one bromine atom introduced into the amorphous Ta36Si14N50 structure, arithmetic mean over the sampled cells, lowest-energy position / r2SCAN (remark: a most stable site has a host atom moved to another place, and a lower one may have been missed; a learned potential made the glass) / nearest-neighbour distance of Br: 2.66 Å / N_c of Br: 9.7
isolated Zr adatom on Ag(111) at an A step (square microfacet) / transition-state theory on RPBE with r2SCAN+rVV10's prefactor (remark: the same calculation in r2SCAN+rVV10 missed its lab check on barriers; the adatom is metastable, as it's lower once it enters or rearranges the surface; functionals disagree on its spin) / periphery-diffusion hopping rate per path along the foot of the step at 25 °C: 3.4e+07 s⁻¹ / periphery-diffusion hopping rate per path along the foot of the step at 100 °C: 3.2e+08 s⁻¹ / periphery-diffusion hopping rate per path along the foot of the step at 250 °C: 4.2e+09 s⁻¹ / periphery-diffusion hopping rate per path along the foot of the step at 400 °C: 1.7e+10 s⁻¹